Calculated properties

harmonic transition-state theory on r2SCAN+rVV10//rev-vdW-DF2 gives the H-transfer step from adsorbed CH$_{2}$CO to the Mo(110) surface, CH$_{2}$CO* → CHCO* + H* (remark: the same calculation in rev-vdW-DF2 missed its lab check on barriers) a log10(k$_{f}$/s⁻¹) at 200 °C of 8.5, a log10(k$_{f}$/s⁻¹) at 300 °C of 9.3, a log10(k$_{f}$/s⁻¹) at 400 °C of 9.9, a log10 of the backward rate constant in site⁻¹ s⁻¹ at 300 °C and unit coverages of 2.4 and a log10 γ at 300 °C, γ = reaction probability per gas-surface collision of 0.0.

harmonic transition-state theory on r2SCAN+rVV10//rev-vdW-DF2 gives the decomposition of adsorbed Ir(acac)2 to adsorbed Ir(acac) and adsorbed acetylacetonate on Ir(211) (acac: acetylacetonate) (remark: the same calculation in rev-vdW-DF2 missed its lab check on barriers; the saddle is mainly another motion than the bond's breaking) a log10(k$_{f}$/s⁻¹) at 200 °C of 6.7, a log10(k$_{f}$/s⁻¹) at 300 °C of 7.8, a log10(k$_{f}$/s⁻¹) at 400 °C of 8.6 and a log10 of the backward rate constant in site⁻¹ s⁻¹ at 300 °C and unit coverages of 3.7.

harmonic transition-state theory on RPBE//rev-vdW-DF2 predicts that the reaction Ni(EtCp)2* + H* → Ni(EtCp)* + EtCpH* on Si-terminated NiSi2(111) (EtCpH: 1-ethylcyclopentadiene) (remark: the path may rise further; only an estimate, as no saddle converged) has a log10 of the site-normalized forward rate constant in s⁻¹ at unit coverages, 200 °C of 1.6, a log10 of the site-normalized forward rate constant in s⁻¹ at unit coverages, 300 °C of 3.7, a log10 of the site-normalized forward rate constant in s⁻¹ at unit coverages, 400 °C of 5.2 and a log10 of the backward rate constant in site⁻¹ s⁻¹ at 300 °C and unit coverages of -7.6.

harmonic transition-state theory on rev-vdW-DF2 gives breakdown of SiH$_{3}$SiH$_{2}$SiH$_{2}$ already adsorbed on Co/Si-terminated CoSi(100) into SiH$_{3}$SiH$_{2}$* and SiH$_{2}$* (remark: this method missed its lab check on barriers; an adsorbate has partly split; only an estimate, as no saddle converged) a log10(k$_{f}$/s⁻¹) at 200 °C of 6.9, a log10(k$_{f}$/s⁻¹) at 300 °C of 8.0 and a log10(k$_{f}$/s⁻¹) at 400 °C of 8.8.